compound  space group  case  theory  electronic density of states near the Fermi level (within about 0.4 eV) [states/eV per atom]
C₆Ta₅W  C2/m  N substitutional on C (next to 4 Ta and 2 W), substitution level 1/18  r²SCAN  0.323